Simulation summary

When a Sn-on-Ga substitution in gallium monoarsenide (GaAs) (charge state +1, free-carrier scattering neglected, defect concentration 1 × 10²⁰ cm⁻³, T = 300 K, RTA) is calculated with PBEsol (partly with r²SCAN force constants) + T-matrix and Boltzmann transport (remark: the same calculation in r2SCAN missed its lab check on dopants that give free carriers; the defect's scattering is probably a little low), the frequency at which the cumulative κ_L reaches 50% of its total is 1.5 THz and the phonon mean free path (MFP) at which cumulative κ reaches 50% of the total is 210 nm.

We ran PBEsol on a Mo self-interstitial in molybdenum (Mo) [Im-3m, No. 229] ((Mo-Mo)_Mo dumbbell interstitial, ~⟨22-1⟩ orientation) (remark: not checked against measurements) and found that its defect formation energy, ΔE_f is 7.62 eV.

We ran HSE06-D3(BJ)//r²SCAN+rVV10 on the reaction H* + H* → H2(g) (recombinative desorption) at two neighbouring atoms of a step's edge (Ge-H and Ge-H) on H-covered Si(001)-2×1 with unrebonded SB steps (4.73 nm² cell) (remark: not checked against measurements; a state with two lone dangling bonds may have a lower, spin-polarized form) and found that its ΔE(ads. products), pre-desorption reaction energy is 1.86 eV.

We ran r²SCAN+rVV10 on a free-standing brookite TiO2(210) slab with 3 cation layers (indices based on a 9.2 × 5.4 × 5.1 Å unit cell, bare surfaces) (remark: not checked against measurements) and found that its E_surf (mean of both faces) is 1.07 J/m^2 and its magnitude of the vacuum potential step across the slab is 0.00 eV.

When the H + H system (two neutral atoms in free space) (lowest state found, V(r)/(Z_1Z_2e²/4πε_0r)) is calculated with scalar-relativistic r²SCAN (remark: not checked against measurements), the V(r)/[Z₁Z₂e²/(4πε₀r)] at a separation of 0.05 Å is 0.823, the V(r)/[Z₁Z₂e²/(4πε₀r)] at a separation of 0.07 Å is 0.755, the V(r)/[Z₁Z₂e²/(4πε₀r)] at a separation of 0.1 Å is 0.658, the V(r)/[Z₁Z₂e²/(4πε₀r)] at a separation of 0.125 Å is 0.582, the V(r)/[Z₁Z₂e²/(4πε₀r)] at a separation of 0.15 Å is 0.510 and the V(r)/[Z₁Z₂e²/(4πε₀r)] at a separation of 0.2 Å is 0.381.

When a ferroelectric Pca2_1 Hf0.5Zr0.5O2(001) film sandwiched between Ta-terminated TaC(111) electrodes under short-circuit conditions (8 cation planes thick, ordered alloy, rock-salt TaC strained to fit the film, abrupt single-domain model, polarization counted from cubic fluorite, at the interface that the polarization points away from) is calculated with r²SCAN+rVV10 (remark: not checked against measurements), the surface density of contacts between the film's Hf and the electrode's Ta is 12.6 per nm², the shortest Hf(film)–Ta(electrode) distance is 3.06 Å and the ⟨d⟩ of Hf(film)–Ta(electrode) contacts is 3.58 Å.

When NO on Se's site in free-standing monolayer 2H-WSe2 is calculated with rev-vdW-DF2 (remark: a lower bound, as the guest's own compounds aren't counted; not checked against measurements), the neutral formation energy, W-rich, with N from N2 gas and O from O2 gas is -0.10 eV and the neutral formation energy, Se-rich, with N from N2 gas and O from O2 gas is 0.64 eV.

When a 5-layer stack of BN in Ab Ca Ab Ba Ab stacking (stacking notation starts at the bottom, capitals mark anions) is calculated with LDA (remark: not checked against measurements), the average electrostatic potential at the atoms of layer 2 relative to those of layer 1 (layers numbered from the bottom) is -126.9 mV, the average electrostatic potential at the atoms of layer 3 relative to those of layer 2 (layers numbered from the bottom) is 140.7 mV, the average electrostatic potential at the atoms of layer 4 relative to those of layer 3 (layers numbered from the bottom) is 4.3 mV and the average electrostatic potential at the atoms of layer 5 relative to those of layer 4 (layers numbered from the bottom) is -16.8 mV.

When an O atom (bonded to 1 In, 1 Ga and 2 Zn; 2.98 Å from the defect) at an O vacancy holding one H (charge -1; as H on metal; the missing O was bonded to 1 In, 2 Ga and 1 Zn; nearest metals Zn at 1.8 Å, Ga at 2.2 Å, Ga at 2.4 Å, In at 2.5 Å and Ga at 2.9 Å) in InGaZnO4 in the amorphous phase is calculated with HSE06 on r²SCAN geometries (remark: such values missed their lab check; a learned potential made the glass; it may ionize in a larger cell; metals trap two of the electrons, and in HSE06 such forms are almost never as stable as charge +1; includes a lasting rearrangement of the glass), the ¹⁷O quadrupolar coupling constant C_Q is 1.59 MHz.

We ran rev-vdW-DF2//r²SCAN+rVV10 on the reaction Ru(C6H6)(chd) → C12H13Ru* + H* (by C-H scission; Ru(C6H6)(chd) = (benzene)(1,3-cyclohexadiene)ruthenium) at a full inhibitor layer of bis(dimethylamino)dimethylsilane (bound by SiMe2(NMe2)2 → SiC6H17N2* + ½ H2; 1.9 per nm²) on bare Ru(0001) slab (simulation cell cross-section 1.57 nm²) (remark: not checked against measurements; the inhibitors move aside, over an unknown barrier) and found that its energy change of reaction from isolated reactants to adsorbed products is -0.35 eV.

When CH3CHC adsorbed on TiN(100) exposing both N and Ti atoms is calculated with RPBE//rev-vdW-DF2 (remark: the same calculation in rev-vdW-DF2 missed its lab check), the energy of formation from CH4(g) and H2(g) is 4.69 eV.

When interstitial O in amorphous In-Zn oxide (In:Zn = 1:2) (at a site where it rests at charge 0 as a peroxide ion, with O bonded to Zn at 2.00 Å, Zn at 2.07 Å, In at 2.24 Å, and O bonded to In at 2.19 Å, In at 2.51 Å) is calculated with HISS (remark: a learned potential made the glass; not checked against measurements, and a related check on crystals missed; a single hole may be bound too weakly; one site in one model; a lower form of another sort isn't counted), the correlation energy U including structural relaxation is -1.64 eV.

When gaseous CrOBr2 (name: dibromooxochromium) is calculated with ωB97M-V//ωB97X-D3(BJ) (remark: not checked against measurements; spin-contaminated), the first vertical ionization energy is 10.41 eV, the adiabatic ionization potential is 10.35 eV and the anion VDE is 3.58 eV.

When an O atom (neighbours Zn at 1.91 Å (which has 4 O), Zn at 1.92 Å (4 O), In at 2.19 Å (4 O), Zn at 2.25 Å (4 O); 2.25 Å from the defect) at an O vacancy holding one H (charge +1; as H on metal; the missing O was bonded to 1 In, 1 Ga and 1 Zn; nearest metals Ga at 1.8 Å, In at 2.1 Å, Zn at 2.5 Å, Ga at 2.8 Å and Zn at 3.4 Å) in a-In–Ga–Zn–O with cation ratio In:Ga:Zn = 1:2:1 is calculated with LAK on r²SCAN geometries (remark: such values missed their lab check; a learned potential made the glass), the ¹⁷O quadrupolar coupling constant C_Q is -3.23 MHz and the quadrupolar asymmetry is 0.81.

We ran PBE0-D3(BJ)//ωB97X-D3(BJ) on the CF3CHFCHF⁺ + F + 2e⁻ channel in electron ionization of gaseous CF3CHFCHF2 (parent molecule: 1,1,1,2,3,3-hexafluoropropane) and found that its thermochemical threshold at 0 K is 13.83 eV.

We ran PBEsol on monoclinic (P21/c) ZrO2 with Sc on 6.25% of the cation sites and compensating vacancies on 1.56% of the O sites (clamped to the polar phase's (111) plane at 0% biaxial strain, in its own lowest orientation, one quasi-random Zr30Sc2O63 cell) (remark: not checked against measurements; the monoclinic phase is strongly distorted) and found that its film energy relative to the polar orthorhombic phase (Pca2_1) film is 33.8 meV per formula unit.

We ran PBE0-D3(BJ)//ωB97X-D3(BJ) on the Cl⁻ + CHI2⁺ ion-pair channel of gas-phase CHClI2 under electron impact (remark: not checked against measurements) and found that its thermochemical threshold at 0 K is 7.35 eV.

When the reaction [C2H3O2]* + TiCl4 → Cl* + [C2H3O2]TiCl3 at a full inhibitor layer of acetic acid (bound by AcOH + OH* → C2H3O2* + H2O; 3.4 per nm²) on amorphous SiO2 with 4.1 OH per 100 Å² of surface (1.45 nm² slab cell, gas phase at 10 Pa) is calculated with transition-state theory on rev-vdW-DF2//r²SCAN+rVV10 (remark: not checked against measurements; an unconfirmed saddle; one patch of a glass that a learned potential made; the slab has a lower form; with estimated vibrations), the log10 of the forward rate constant from the adsorbed state (s⁻¹) at 250 °C is 0.1.

When an Ir-on-C substitution in 4H-carborundum (4H, C(k) site, q = +1, free-carrier scattering neglected, directionally averaged) is calculated with r²SCAN + T-matrix and Boltzmann transport (remark: this method missed its lab check on dopants that give free carriers; the defect's scattering is probably a little low), the defect density required to reduce the lattice thermal conductivity by 10% at 300 K is 2e+18 cm⁻³ and the defect density required to reduce the lattice thermal conductivity by 50% at 300 K is 3.6e+19 cm⁻³.

When CH2N adsorbed on C54-TiSi2(111) with Si termination is calculated with optB88-vdW//rev-vdW-DF2 (remark: the same calculation in rev-vdW-DF2 missed its lab check), the ΔE_f (vs. CH4(g), NH3(g), H2(g)) is 1.12 eV.

We ran ωB97M-V without VV10//ωB97X-D3(BJ) on gaseous Zr(NH2)2(NMe2) (name: diamido(dimethylamido)zirconium) and found that its dipole moment is 0.30 D.

We ran ωB97M-V//ωB97X-D3(BJ) on the gas-phase dissociative ionization e⁻ + Hf(OMe)4(CO) → Hf(OMe)3(CO) + OCH3⁺ (rearranged) + 2 e⁻ (remark: not checked against measurements) and found that its thermochemical threshold at 0 K is 11.69 eV.

We ran a collision-limit estimate on CCSD(T)//PBE0-D3(BJ) on the gas-phase reaction YCp2Et → YCp2 + Et (remark: not checked against measurements; the program warned about an electronic state) and found that its maximum possible log10 k∞ at 200 °C, k∞ in s⁻¹ is -11.3, its maximum possible log10 k∞ at 300 °C, k∞ in s⁻¹ is -6.0 and its maximum possible log10 k∞ at 400 °C, k∞ in s⁻¹ is -2.2.

We ran B2GP-PLYP-D3(BJ)//ωB97X-D3(BJ) on the gas-phase dissociative ionization e⁻ + Pd(PMe3) → Pd⁺ + PMe3 + 2 e⁻ (remark: not checked against measurements) and found that its thermochemical threshold at 0 K is 10.55 eV.